DFT results

a free-standing (101) film of 6 cation layers cut from tetragonal (P42/nmc) Hf0.5Zr0.5O2, indexed on a 3.6 × 3.6 × 5.2 Å cell, Hf and Zr in alternate planes, 1×2 cell, bare, doped with 2 La for Hf and 1 O vacancy per 90 Å² cell, dopants in the second cation layer at the face with the lower vacuum level before doping by PBEsol on r2SCAN+rVV10 geometries (remark: the same calculation in r2SCAN+rVV10 missed its lab check; the doped film is only metastable with the dopants in the middle) → ΔE_seg referenced to the film's central layers (negative if exothermic) -0.562 eV per La
a free-standing (101) film of 6 cation layers cut from anatase (I41/amd) TiO2, 2×1 cell, bare, doped with 1 La for Ti and 1 interstitial H per 39 Å² cell, dopants in the second cation layer by LDA on r2SCAN+rVV10 geometries (remark: the same calculation in r2SCAN+rVV10 missed its lab check) → ΔE_seg referenced to the film's central layers (negative if exothermic) -0.123 eV per La
unsupported (-111) nanosheet comprising 6 cationic layers of m-ZrO2 (P21/c), 2×1, bare, 2 La for Zr and 1 O vacancy per cell (89 Å²), dopants in the cation layer just beneath the outermost one by r2SCAN+rVV10 (remark: this method missed its lab check) → ΔE_seg referenced to the film's central layers (negative if exothermic) -0.157 eV per La